Simulation summary

Q: What does PET-OMAD-S (machine-learned potential) give for TaNb3C2N2 (Pmm2) (+0.5% biaxial strain in the (001) plane)?
A: The E(ε) − E(0) is 1.060 meV per atom and the half-trace of the in-plane stress tensor (compression negative) is 3.085 GPa.

Q: What does rSCAN give for rutile GeO2 (P42/mnm) (-3.6% uniaxial strain along [001])?
A: The E(ε) − E(0) is 20.15 meV per atom and the longitudinal stress in uniaxial tension (+) or compression (−) is -19.16 GPa.

Q: What does MACE-MPA-0 (machine-learned potential) give for tetragonal BTO (P4mm, no. 99) (uniaxially strained by -0.5% along [100])?
A: The E(ε) − E(0) is 0.190 meV per atom and the longitudinal stress in uniaxial tension (+) or compression (−) is -0.900 GPa.

Q: What does CHGNet 0.3.0 (machine-learned potential) give for HgZnSSe (R3m, no. 160) ((0001) biaxial strain, ε = +3%)?
A: The E(ε) − E(0) is 5.171 meV per atom and the half-trace of the in-plane stress tensor (compression negative) is 1.083 GPa.

Q: What does PBE give for a 2D sheet of bismuth telluroiodide (ε$_{biax}$ = +1.5% in plane)?
A: The E(ε) − E(0) is 2.588 meV per atom and the mean normal membrane stress (tension positive) is 0.481 N/m.

Q: What does r2SCAN give for Ag$_5$In$_4$Sn (Cm, no. 8) ((010) biaxial strain, ε = +2%) (remark: doubtful)?
A: The E(ε) − E(0) is 4.376 meV per atom.

Q: What does PET-MAD-S 1.6 (machine-learned potential) give for Pb3Sn2S5 (C2/m) (+3.38% shear strain between [100] and [010])?
A: The E(ε) − E(0) is -6.519 meV per atom and the tangential stress is 0.476 GPa.

Q: What does CHGNet 0.3.0 (machine-learned potential) give for a 2D sheet of palladium selenite (ε$_{biax}$ = +3% in plane)?
A: The E(ε) − E(0) is 1.590 meV per atom and the mean normal membrane stress (tension positive) is 0.298 N/m.

Task: estimate the PBE+D3 result for alpha-sodium aluminate (+1% [1-100] uniaxial strain, lateral dimensions fixed).
Answer: E(ε) − E(0) 0.949 meV per atom and longitudinal stress in uniaxial tension (+) or compression (−) 3.177 GPa

Q: What does rigid-ion Morse (force field) give for Mg$_2$ZnO$_3$ (I4/mmm, no. 139) ((001) biaxial strain, ε = +1.6%)?
A: The E(ε) − E(0) is 4.578 meV per atom and the half-trace of the in-plane stress tensor (compression negative) is 4.690 GPa.

Task: estimate the EAM (force field) result for G-phase Zr$_6$Co$_7$Al$_{16}$ (uniaxially strained by -0.5% along [001]).
Answer: E(ε) − E(0) 0.043 meV per atom and longitudinal stress in uniaxial tension (+) or compression (−) -0.176 GPa

Task: estimate the PBE result for Hg$_4$ZnSe$_5$ (R3m, no. 160) (uniaxially strained by +1% along [0001]).
Answer: E(ε) − E(0) 0.671 meV per atom and longitudinal stress in uniaxial tension (+) or compression (−) 0.614 GPa

Q: What does PBEsol give for NaIO$_2$F$_2$ (Cmcm, no. 63) ((010) biaxial strain, ε = +1.2%)?
A: The E(ε) − E(0) is 0.730 meV per atom and the half-trace of the in-plane stress tensor (compression negative) is 1.026 GPa.

Task: estimate the vdW-DF2 result for Se (P3121) (+2% biaxial strain in the (0001) plane, other dimensions held).
Answer: E(ε) − E(0) 2.277 meV per atom and half-trace of the in-plane stress tensor (compression negative) 0.557 GPa

Q: What does PBEsol give for a sheet of HfZrSn2Se8 (+3% biaxial strain in its plane)?
A: The E(ε) − E(0) is 14.32 meV per atom and the mean normal membrane stress (tension positive) is 1.904 N/m.

Q: What does SevenNet-l3i5 (machine-learned potential) give for Ge$_2$SiN$_4$ (P2$_1$/m, no. 11) (uniaxially strained by +2% along [100])?
A: The E(ε) − E(0) is 3.066 meV per atom and the longitudinal stress in uniaxial tension (+) or compression (−) is 4.189 GPa.

Q: What does PET-MAD-S 1.6 (machine-learned potential) give for KRbSn$_2$O$_3$ (R-3m, no. 166) ((0001) biaxial strain, ε = +1.6%)?
A: The E(ε) − E(0) is 3.526 meV per atom and the half-trace of the in-plane stress tensor (compression negative) is 1.527 GPa.

Task: estimate the GFN1-xTB (tight binding) result for SnSiGe$_2$ (P3m1, no. 156) (uniaxially strained by +1.2% along [1-100]).
Answer: E(ε) − E(0) 0.513 meV per atom and longitudinal stress in uniaxial tension (+) or compression (−) 0.702 GPa

Task: estimate the r2SCAN result for La5AgPb3 (P63/mcm) (+2.4% biaxial strain in the (10-10) plane).
Answer: E(ε) − E(0) 8.159 meV per atom and half-trace of the in-plane stress tensor (compression negative) 1.651 GPa

Q: What does PET-OMat-S (machine-learned potential) give for Ru$_2$GeSi (P2$_1$, no. 4) (+1.5% [010] uniaxial strain, lateral dimensions fixed)?
A: The E(ε) − E(0) is 2.251 meV per atom and the longitudinal stress in uniaxial tension (+) or compression (−) is 3.408 GPa.

Q: What does MACE-MPA-0 (machine-learned potential) give for theta-aluminum oxide (+2.4% [001] uniaxial strain, lateral dimensions fixed)?
A: The E(ε) − E(0) is 6.641 meV per atom and the longitudinal stress in uniaxial tension (+) or compression (−) is 8.953 GPa.

Q: What does CHGNet 0.3.0 (machine-learned potential) give for calcium ruthenium trioxide (Pnma, no. 62) (uniaxially strained by +0.8% along [100])?
A: The E(ε) − E(0) is 0.241 meV per atom and the longitudinal stress in uniaxial tension (+) or compression (−) is 0.873 GPa.

Task: estimate the PET-OMat-S (machine-learned potential) result for HFeSe2 (Pnnm) (+2.4% biaxial strain in the (001) plane).
Answer: E(ε) − E(0) 10.06 meV per atom and half-trace of the in-plane stress tensor (compression negative) 4.273 GPa

Q: What does PET-OMat-S (machine-learned potential) give for Ba$_2$ZnS$_3$ (Pnma, no. 62) (under biaxial strain of -1.5% in the (001) plane, other dimensions fixed)?
A: The E(ε) − E(0) is 3.885 meV per atom and the half-trace of the in-plane stress tensor (compression negative) is -1.562 GPa.

Task: estimate the rev-vdW-DF2 result for SnSb$_2$Te$_4$ (R-3m, no. 166) ((0001) biaxial strain, ε = +1.6%).
Answer: E(ε) − E(0) 3.231 meV per atom and half-trace of the in-plane stress tensor (compression negative) 0.980 GPa

Q: What does PBEsol give for SnSiO$_4$ (Pc, no. 7) ((001) biaxial strain, ε = -1%)?
A: The E(ε) − E(0) is 0.599 meV per atom and the half-trace of the in-plane stress tensor (compression negative) is -0.676 GPa.

Q: What does SevenNet-0 (machine-learned potential) give for HfMoNi (Imma, no. 74) ((001) biaxial strain, ε = -1%)?
A: The E(ε) − E(0) is 1.362 meV per atom and the half-trace of the in-plane stress tensor (compression negative) is -1.357 GPa.

Q: What does Vashishta (force field) give for 4H-silicon carbide (P6$_3$mc, no. 186) ((0001) biaxial strain, ε = +3%)?
A: The E(ε) − E(0) is 23.80 meV per atom and the half-trace of the in-plane stress tensor (compression negative) is 11.55 GPa.

Q: What does PBEsol+U give for Mg$_5$ZnO$_6$ (C2/m, no. 12) (sheared by +4.5% between the [001] and [010] axes)?
A: The E(ε) − E(0) is 5.413 meV per atom and the tangential stress is 4.160 GPa.

Task: estimate the PBE result for InAlO$_3$ (R3m, no. 160) (under biaxial strain of -2.25% in the (10-10) plane, other dimensions fixed).
Answer: E(ε) − E(0) 16.31 meV per atom and half-trace of the in-plane stress tensor (compression negative) -10.39 GPa

Task: estimate the SevenNet-0 (machine-learned potential) result for Cd2ZnSeTe2 (Imm2) (+1% biaxial strain in the (100) plane).
Answer: E(ε) − E(0) 1.179 meV per atom and half-trace of the in-plane stress tensor (compression negative) 0.585 GPa

Q: What does PET-OMAD-S (machine-learned potential) give for CuAu-ordered Ga$_2$PAs (P-4m2, no. 115) (under biaxial strain of +1% in the (001) plane, other dimensions fixed)?
A: The E(ε) − E(0) is 2.131 meV per atom and the half-trace of the in-plane stress tensor (compression negative) is 1.562 GPa.